Computed values

1. amorphous indium gallium oxide with an atomic In:Ga ratio of 1:2, In atom (bonded to 6 O at 2.17 to 2.26 Å), quenched structure 2, no defects: HSE06 on r2SCAN geometries (remark: such values missed their lab check, which had only other elements; a learned potential made the glass) ¹¹⁵In quadrupole coupling C_Q (eQV_zz/h) 147 MHz
2. amorphous In-Ga oxide (In:Ga = 1:5), In atom (bonded to 6 O; 2.57 Å from the defect) at interstitial H (charge -1; as a hydroxyl; nearest metals Ga at 2.5 Å, In at 2.6 Å, Ga at 2.7 Å, Ga at 3.0 Å and Ga at 3.1 Å): LAK on r2SCAN geometries (remark: such values missed their lab check, which had only other elements; a learned potential made the glass; metals trap two of the electrons, and in HSE06 such forms are almost never as stable as charge +1) ¹¹⁵In quadrupole coupling C_Q (eQV_zz/h) 55 MHz
3. beta-Si3N4 (space group P63/m), interstitial N, in its lowest form at each charge: DD-r2SCAN (remark: not checked against measurements) (0/-1) CTL above the VBM 2.70 eV, pressure dependence of the (0/-1) level above EV, d(ET − EV)/dP -25 meV/GPa, pressure coefficient of the depth of the (0/-1) charge transition level below the conduction band edge 39 meV/GPa
4. amorphous Al2O3 with 7.2 OH per nm², MoO2Cl2 adsorbed on a full inhibitor layer of aniline (bound by aniline + OH* → C6H6N* + H2O; 4.5 per nm²), 1.11 nm² cell, gas at 10 Pa: transition-state theory on HSE06-D3(BJ)//r2SCAN+rVV10 (remark: not checked against measurements; one patch of a glass that a learned potential made; the slab has a lower form; with estimated vibrations) log10 θeq of the intact molecule at 400 °C, neglecting reactions -10.5
5. amorphous Si4O5N2, one NO molecule, at one cell's lowest site, centred 2.69 Å from the nearest atom of the undisturbed glass, closest contact N to O 2.72 Å, at rest: r2SCAN+rVV10 (remark: a learned potential made the glass; the search can miss sites where the gas takes an electron or reacts) highest harmonic normal-mode frequency of the gas species with the glass network fixed 1950 cm-1, guest harm. vib. freq. (2nd highest, glass fixed) 210 cm-1, harmonic wavenumber ν̃ of the 3rd highest guest mode in a rigid glass matrix 180 cm-1, 4th highest guest harmonic frequency in the frozen-host approximation 160 cm-1, 5th highest guest harmonic frequency in the frozen-host approximation 90 cm-1, 6th highest guest harmonic frequency in the frozen-host approximation 50 cm-1
6. 2H-phase MoSe2 (P63/mmc) with 6.25% substitution of As for Se (dopant density 2.0×10²¹ cm⁻³), layered bulk, neutral dopants in a periodic supercell, undoped r2SCAN+rVV10 lattice parameters, without SOC: HSE06 on r2SCAN+rVV10 geometries (remark: this method missed its lab check; the sampled k-points may miss some valleys) optical effective mass for the same hole doping modelled by a uniform neutralising background instead of dopants 0.940 m_0, unscreened free-carrier plasma energy of the dopant-free host under p-type jellium doping to the same carrier concentration 1.72 eV
7. rock-salt lutetium monotelluride, r2SCAN lattice parameters and atomic positions: PBEsol (remark: without dispersion, so weakly bound layers or chains may lie too far apart; the lattice has imaginary phonons at 295 K in one or more functionals) ρ₀λ product (constant mean free path approximation) 11.4 ×10⁻¹⁶ Ω m²
8. underdense amorphous InGaZnO4 of density 4.75 g/cm³, Zn atom (bonded to 4 O; 3.15 Å from the defect) at interstitial H (charge -1; as H on metal; nearest metals In at 1.8 Å, Ga at 2.8 Å, In at 3.1 Å, In at 3.1 Å and Zn at 3.2 Å): HSE06 on r2SCAN geometries (remark: such values missed their lab check; a learned potential made the glass; usually not the lowest form at this charge) ⁶⁷Zn NQCC (C_Q) -18.8 MHz
9. the reaction W((CH3)3CN)2(N(CH3)2)2* → W((CH3)3CN)2(CH3NCH2)(N(CH3)2)* + H* on Si-terminated tetragonal WSi2(112): harmonic transition-state theory on rev-vdW-DF2 (remark: this method missed its lab check on barriers) lg(k_fwd/s⁻¹) at 200 °C -3.9, lg(k_fwd/s⁻¹) at 300 °C -0.9, lg(k_fwd/s⁻¹) at 400 °C 1.2, lg(k_rev/s⁻¹) at 300 °C, site-normalised, unit coverages -5.6, log10 of the reactive sticking coefficient at 300 °C -0.9
10. unsupported (10-10) nanosheet of 6 cation layers taken from the wurtzite polymorph of AlN (P6_3mc), 2×1 supercell, 3 HF adsorbed on each surface per 31 Å² cell: r2SCAN+rVV10 (remark: not checked against measurements) polar displacement at the film centre normalised to bulk, projected on the bulk polarisation direction 100 %, magnitude of the in-plane relative cation–anion displacement in the middle of the slab 0.588 Å, out-of-plane polar displacement of cations relative to anions at the film centre (magnitude) 0.000 Å
11. CF2BrCF2⁺ formation from gas-phase C2F5Br (e⁻ + C2F5Br → CF2BrCF2⁺ + F + 2e⁻), parent molecule: bromopentafluoroethane: ωB97M-V//ωB97X-D3(BJ) 0 K thermochemical limit for the reaction 13.99 eV
12. the 180° domain wall on (21-30) in wurtzite Zn0.833Mg0.167O, an IDB* with a kink every 2½ cells, whose step moves those kinks, one random arrangement of 216 sites: LDA on r2SCAN+rVV10 geometries (remark: not checked against measurements) domain wall formation energy (DWE) 206 mJ/m²
13. gas-phase conversion of Co(CH2CHCH2)(CO)3 to Co(SiH3)(CO)3 via silylation by SiH4 with release of CH3CHCH2: ωB97M-V//ωB97X-D3(BJ) (remark: not checked against measurements; part of the path wasn't followed, so the barrier may be higher) enthalpic barrier at 298 K from infinitely separated reactants along the singlet reaction path 92.4 kJ mol⁻¹
14. amorphous In-Ga-Zn oxide (In:Ga:Zn = 2:1:1), O atom (bonded to 1 In, 1 Ga and 1 Zn; 2.95 Å from the defect) at interstitial H (charge -1; as a hydroxyl; nearest metals Zn at 2.5 Å, Zn at 2.6 Å, Ga at 2.7 Å, In at 2.8 Å and Ga at 3.0 Å): r²SCAN (remark: not checked against measurements; a learned potential made the glass; the structure isn't a minimum in HSE06; metals trap two of the electrons, and in HSE06 such forms are almost never as stable as charge +1; includes a lasting rearrangement of the glass; without the cell's charged background, about 0.2 eV higher per unit of positive charge; with the core hole its sign may differ) O 1s binding energy shift without final-state effects, relative to the O average in the defect-free film -0.33 eV, initial-state O 1s core-level shift (CLS) from the same atom's binding energy in the pristine structure -0.20 eV
15. fluorinated wurtzite ZnO(10-10), with 11.9 F per nm², surface F atom (bonded to 3 Zn; 1.9 Å below the surface's top heavy atom; one of 4 alike): PBEsol ΔSCF on r2SCAN+rVV10 geometries (remark: its lab check passed, but had no case like this; the surface is metastable, as it has a lower form) F 1s ionization potential (IP, relative to vacuum, aligned to one experimental line) 691.76 eV
16. Al(CH3)2BrCl* + ScBr2* -> Al(CH3)BrCl* + Sc(CH3)Br2* on Al/Sc-terminated Al3Sc (111): rev-vdW-DF2 (remark: this method puts whole depositions too far uphill) reaction energy with each species adsorbed separately -0.49 eV
17. the gas-phase reaction Y(iPr-fmd)3 + H2O → Y(OH)(iPr-fmd)2 + HiPr-fmd, iPr-fmd: N,N'-diisopropylformamidinato: PBE0-D3(BJ) (remark: not checked against measurements) molar enthalpy of reaction, Δ_rH_m, at 298 K 42.6 kJ mol⁻¹, entropy change of the reaction at 298 K and 1 bar 89 J/(mol K)
18. reaction Mo(N(CH3)2)4* + O* → Mo(CH3NCH2)(N(CH3)2)3* + OH* on Mo(110) precovered with 9.1 O per nm², slab cell with a surface area of 1.75 nm²: harmonic transition-state theory on r2SCAN+rVV10//rev-vdW-DF2 (remark: the same calculation in rev-vdW-DF2 missed its lab check on clean surfaces' barriers; may be too fast, as any rise to the separated fragments isn't counted) log10 of the forward reaction rate per site in s⁻¹ at unit coverages and 200 °C 0.6, log10 of the forward reaction rate per site in s⁻¹ at unit coverages and 300 °C 2.7, log10 of the forward reaction rate per site in s⁻¹ at unit coverages and 400 °C 4.2
19. ordered Hf0.5Zr0.5O2 (space group Pc), S_O, polar orthorhombic phase, Hf and Zr in alternate (001) planes, charge +2, on the O site with 2 Hf at 2.04 to 2.13 Å and 1 Zr at 2.17 Å, atom: O with 1 S at 1.70 Å, 1 Hf at 2.09 Å and 1 Zr at 2.23 Å, 1.7 Å from the defect: PBEsol ΔSCF on r2SCAN geometries (remark: such values missed their lab check) O 1s core-level shift relative to the same site in the perfect crystal 2.29 eV, O 1s core-level shift with respect to the site-averaged pristine bulk value 2.06 eV
20. the reaction RuOF* → RuO* + F* on Ru(0001) precovered with 23.6 B per nm², 1.02 nm² cell: rev-vdW-DF2 (remark: this method missed its lab check on clean surfaces' barriers; a pose with a barely broken bond is lower; an adsorbed state may be short-lived; the layer has a lower arrangement that the search missed; the surface itself rearranges; the search may have missed a lower arrangement of the layer; only an estimate, as no saddle converged) reaction barrier measured from the adsorbed reactant 0.07 eV
21. wurtzite Al0.75Sc0.25N with silicon substituted on 18.8% of cation sites and a compensating cation-vacancy concentration of 6.25% of cation sites, 0 GPa, Al24Sc12Si9N48 quasirandom supercell, single configuration: HSE06 (remark: the same calculation in r2SCAN+rVV10 missed its lab check) piezoelectric coupling coefficient kt^2 20.6 %
22. BiH2⁺ formation from gas-phase BiH3 (e⁻ + BiH3 → BiH2⁺ + H + 2e⁻): CCSD(T)//ωB97X-D3(BJ) (remark: not checked against measurements) 0 K thermochemical limit for the reaction 10.57 eV
23. amorphous SiO2 between TiN(001) electrodes with 1.7 more O per nm², Si atom (bonded to 3 O at 1.62 to 1.69 Å and 1 N at 1.74 Å; 2.3 Å into the amorphous SiO2 from the electrode's outer plane) in a stack: PBEsol ΔSCF on r2SCAN geometries (remark: atoms' shifts narrowly missed their lab check; one small model of the interface; the shift's zero is unsure by a few tenths of an eV; the frozen core made Si's shifts 12% too large in test molecules) Si 2p XPS chemical shift referenced to the average binding energy of amorphous SiO2 sites 3 to 5.5 Å from the metal -0.70 eV, Si 2p BE shift excluding final-state screening, referenced to the mean line of the amorphous SiO2 region 3 to 5.5 Å from the metal 0.02 eV, final-state screening component of the Si 2p XPS shift relative to the mean line 3–5.5 Å into the amorphous SiO2 from the metal -0.72 eV
24. gaseous Si(SiMe3)Cl3, name: trichloro(trimethylsilyl)silane: ωB97M-V//ωB97X-D3(BJ) Cl 3p character of the vertically ionized orbital 36 %, Si 3p character of the vertically ionized orbital 34 %, C 2p character of the vertically ionized orbital 12 %, Si 3s character of the vertically ionized orbital 7 %, H 1s character of the vertically ionized orbital 6 %, proportion of the orbital vacated on vertical ionisation lying outside the occupied shells of the free atoms 4 %
25. the aqueous cleavage of the Ge-O bond of GeH(GeH3)2-OH (a cluster model of germanium) by F⁻, 3 further explicit waters, etchant at 1 mol/L, associative path: ωB97M-V/C-PCM//B3LYP-D4 (remark: this method missed its lab check; in ωB97M-V/SMD it lies below a neighboring minimum, so is no barrier from that side) G(TS2) − G(separated reactants) for H transfer at 25 °C 63.9 kJ mol⁻¹
26. aqueous reaction SiF3-N(SiH3)2 + H3PO4 + H3O⁺ (Si–N cleavage, silicon nitride cluster model), associative route in 1 M pre-associated etchant with 3 extra explicit solvent waters: ωB97M-V/C-PCM//B3LYP-D4 (remark: this method missed its lab check) relative free energy of the product complex (PC) at 25 °C, with the sum of the isolated reactants set to zero 5.2 kJ mol⁻¹
27. reaction H2CS⁺(g) → CH2⁺(g) + S(g): ωB97M-V//ωB97X-D3(BJ) (remark: not checked against measurements) dissociation energy at 0 K 6.68 eV
28. SiH3SiH2SiH2* → SiH2SiH2* + SiH3* on Si-terminated NbSi2(10-12): harmonic transition-state theory on rev-vdW-DF2 (remark: this method missed its lab check on barriers) lg(k_fwd/s⁻¹) at 200 °C 10.5, lg(k_fwd/s⁻¹) at 300 °C 10.9, lg(k_fwd/s⁻¹) at 400 °C 11.2
29. YMgCu4 (space group F-43m): r2SCAN + Boltzmann transport (remark: this method missed its lab check) EMFP at 295 K (ρλ product / phonon-limited resistivity) 9.91 nm, λe (current-weighted, T = 295 K) 10.7 nm
30. MoOBr adsorbed on Si-terminated tetragonal MoSi2(112) precovered with 12.1 O per nm², 1.24 nm² cell: rev-vdW-DF2 (remark: the surface itself rearranges; the layer rearranges into a higher form than its reference, and a lower one may exist; the layer has a lower arrangement that the search missed; may include a further rebuilding of the surface) net Bader charge of the adsorbate -0.78 e, work function shift upon adsorption 0.10 eV, highest harmonic vibrational frequency of the adsorbate 694 cm-1
31. amorphous HfO2 on amorphous InGaZn4O7, Zn atom (bonded to 5 O at 1.96 to 2.26 Å; 2.2 Å into the amorphous InGaZn4O7 from the interface) in a stack: HSE06 ΔSCF (remark: atoms' shifts narrowly missed their lab check; one small model of the interface) ΔBE(Zn 2p) vs. the amorphous InGaZn4O7 interior mean -0.21 eV
32. CoSi (space group P213), (301) surface, outer planes as cut: Co/Co/Co/Co at depths of 0.0/0.2/0.3/0.5 Å: optB88-vdW//rev-vdW-DF2 (remark: not checked against measurements) surface energy σ (at mid-range chemical potentials) 2.72 J m⁻²